First-principles data

* Sc2Zr4Pb2C5 (space group P-3m1), (0001) surface: DFT-r2SCAN work function 4.83 eV